Formula	Theory	Result	lab value
KLaS2(10-14) [R-3m]/CuInSe2(110) [I-42d] junction	r2SCAN+rVV10 with HSE06 band edges	band offset VBM(KLaS2) − VBM(CuInSe2) -1.14 eV; band offset CBM(KLaS2) − CBM(CuInSe2) 1.56 eV	-
Fm-3m Ba2MgWO6(110) on I-42d AgAlSe2(110)	r2SCAN+rVV10 with HSE06 band edges	band offset VBM(Ba2MgWO6) − VBM(AgAlSe2) -1.95 eV; band offset CBM(Ba2MgWO6) − CBM(AgAlSe2) 0.0289 eV	-
CdSnP2(110) [I-42d]/CdS(110) [F-43m] junction	r2SCAN+rVV10 with HSE06 band edges	band offset VBM(CdSnP2) − VBM(CdS) 1.03 eV; band offset CBM(CdSnP2) − CBM(CdS) 0.115 eV	-
BN(0001) [P63/mmc]/SrGeTeO6(0001) [P312] junction	r2SCAN+rVV10 with HSE06 band edges	band offset VBM(BN) − VBM(SrGeTeO6) -0.932 eV; band offset CBM(BN) − CBM(SrGeTeO6) -0.662 eV	-
Bi2Se3(0001) [R-3m]/ThO2(111) [Fm-3m] junction	r2SCAN+rVV10 with HSE06 band edges	band offset VBM(Bi2Se3) − VBM(ThO2) 0.975 eV; band offset CBM(Bi2Se3) − CBM(ThO2) -4.83 eV	-
CsBr(110) [Pm-3m]/GaAs(100) [F-43m] junction	r2SCAN+rVV10 with HSE06 band edges	band offset VBM(CsBr) − VBM(GaAs) -2.45 eV; band offset CBM(CsBr) − CBM(GaAs) 1.81 eV	-
SrAs(10-10) [P-62m]/BaSnO3(100) [Pm-3m] junction	r2SCAN+rVV10 with HSE06 band edges	band offset VBM(SrAs) − VBM(BaSnO3) 2.65 eV; band offset CBM(SrAs) − CBM(BaSnO3) 0.637 eV	-
CaZn2P2(0001) [P-3m1]/As2Te3(100) [C2/m] junction, fit 2	r2SCAN+rVV10 with HSE06 band edges	band offset VBM(CaZn2P2) − VBM(As2Te3) 0.378 eV; band offset CBM(CaZn2P2) − CBM(As2Te3) 1.21 eV	-
ZrOS(110) [P213]/CuGaS2(101) [I-42d] junction	r2SCAN+rVV10 with HSE06 band edges	band offset VBM(ZrOS) − VBM(CuGaS2) -1.25 eV; band offset CBM(ZrOS) − CBM(CuGaS2) 0.0476 eV	-
Bi4Si3O12(110) [I-43d]/ZrO2(100) [P42/nmc] junction	r2SCAN+rVV10 with HSE06 band edges	band offset VBM(Bi4Si3O12) − VBM(ZrO2) -0.124 eV; band offset CBM(Bi4Si3O12) − CBM(ZrO2) -0.981 eV	-
NiSi3P4(102) [I-42m]/MgNb2O6(110) [Pbcn] junction, fit 2	r2SCAN+rVV10 with HSE06 band edges	band offset VBM(NiSi3P4) − VBM(MgNb2O6) 3.81 eV; band offset CBM(NiSi3P4) − CBM(MgNb2O6) -0.456 eV	-
Ca2Si(011) [Pnma]/Ta3N5(001) [Cmcm] junction	r2SCAN+rVV10 with HSE06 band edges	band offset VBM(Ca2Si) − VBM(Ta3N5) 2.28 eV; band offset CBM(Ca2Si) − CBM(Ta3N5) 0.723 eV	-
SrY2O4(100) [Pnma]/WSe2(0001) [P63/mmc] junction	r2SCAN+rVV10 with HSE06 band edges	band offset VBM(SrY2O4) − VBM(WSe2) -0.175 eV; band offset CBM(SrY2O4) − CBM(WSe2) 3.71 eV	-
R-3m Ba3P2O8(0001) on P63/mmc MoTe2(0001)	r2SCAN+rVV10 with HSE06 band edges	band offset VBM(Ba3P2O8) − VBM(MoTe2) -0.418 eV; band offset CBM(Ba3P2O8) − CBM(MoTe2) 5.43 eV	-
SrHfO3(101) [Pnma]/Ge(100) [Fd-3m] junction, fit 3	r2SCAN+rVV10 with HSE06 band edges	band offset VBM(SrHfO3) − VBM(Ge) -3.99 eV; band offset CBM(SrHfO3) − CBM(Ge) 1.09 eV	the interface of SrHfO3 with Ge: valence band offset = 3.27 eV (Ge's edge is the higher)
BaMg2As2(0001) [P-3m1]/CaF2(111) [Fm-3m] junction, fit 2	r2SCAN+rVV10 with HSE06 band edges	band offset VBM(BaMg2As2) − VBM(CaF2) 6.28 eV; band offset CBM(BaMg2As2) − CBM(CaF2) -1.64 eV	-